{"formula": "Si(111), with one H on each top Si atom", "case": "etch step (*Si)SiH2Cl → *SiH + SiHCl(g) (SiHCl leaving), 1.15 nm² cell", "xc": "r2SCAN+rVV10", "remark": "the saddle covers only part of the step", "zero-point correction to the activation barrier [eV]": -0.07}
{"formula": "Si0.5Ge0.5(001)-2×1 with co-adsorbed H on surrounding sites", "case": "reaction SiH2Cl2(g) → SiH2Cl* + Cl* (dissociative adsorption) at the two atoms of one dimer (bare Si and bare Si), 2.46 nm² surface cell", "xc": "r2SCAN+rVV10", "remark": "one random arrangement of the alloy", "ZPE shift of the forward reaction barrier, from the adsorbed state [eV]": -0.01, "ΔZPE of the transition state relative to the separated reactants [eV]": 0.00, "zero-point correction to E_ads before reaction [eV]": 0.01, "zero-point vibrational contribution to the energy of reaction, with the separated reactants as the zero of energy and the product as the final state [eV]": 0.02}
{"formula": "silanol-terminated SiO2(101) in the α-cristobalite structure, αOH = 4.9 OH/nm² (single silanols only)", "case": "reaction O-MoCl4* + iPrOH → O-MoCl3(OiPr)* + HCl (co-reactant's ligand exchange; following O-H* + MoCl5 → O-MoCl4* + HCl; the grafted Mo is bonded to one O of the surface), 1.63 nm² surface cell", "xc": "r2SCAN+rVV10", "ZPE shift of the forward reaction barrier, from the adsorbed state [eV]": -0.15, "ΔZPE of the transition state relative to the separated reactants [eV]": -0.12, "zero-point correction to E_ads before reaction [eV]": 0.03, "zero-point energy correction to the reaction energy from the separated reactants to the separated products [eV]": -0.14}
{"formula": "(0001) surface of β-Si3N4 terminated by NH2 (6.0 nm⁻²) and NH (6.0 nm⁻²)", "case": "etch step (*N)2(*NH)ZrF + HF(g) + H2O(g) → (*N)2ZrF2···*NH2 + H2O(g) (HF adding across the Zr-N back bond (to *NH), with H2O as the proton's relay; Zr in place of the reacting Si atom; the site also has a dative bond to *NH), 1.50 nm² surface cell", "xc": "r2SCAN+rVV10", "zero-point energy term ΔZPE in the reaction barrier from the adsorbed state [eV]": -0.07, "ZPE(TS) − ZPE(separated reactants) [eV]": 0.14, "ZPVE correction to ΔE_coads of the two molecules in the pre-reaction state [eV]": 0.20, "zero-point energy correction to the reaction energy from separated reactants to separated products [eV]": 0.16}